First-principles data

1. tetragonal TaNa3O4 (No. 121): DFT (PBEsol) mean electron mass 0.60 electron masses